Calculated properties

In experiments on Mo5SiB2 (I4/mcm), the density is 8.8 g/cm³ (T2, tetragonal D8). With r2SCAN, we obtain for Mo5SiB2 (space group I4/mcm) a D_calc of 8.74 g/cm3, an energy above the convex hull of competing phases of 3 meV/atom, an energy of cohesion of 6.07 eV/atom and a Fermi-level density of states of 0.57 per eV per atom.